First-principles data

Within AM05, Cd2MgHg3Zn2S8 [C2] (remark: doubtful: it includes the strain energy of another functional's geometry) is found to have an energy of mixing from CdHg2ZnS4 and CdMg2ZnS4 in the C2 structure of -1.960 meV/atom.